1. a-InGaZnO4, Zn atom (bonded to 5 O; 3.72 Å from the defect) at an O vacancy holding one H (charge -1; as H on metal; the missing O was bonded to 2 In and 1 Zn; nearest metals In at 2.0 Å, In at 2.1 Å, Zn at 2.4 Å, Ga at 2.8 Å and Ga at 2.9 Å): LAK on r2SCAN geometries (remark: such values missed their lab check; a learned potential made the glass; metals trap two of the electrons, and in HSE06 such forms are almost never as stable as charge +1) C_Q (e²qQ/h) of ⁶⁷Zn 21.3 MHz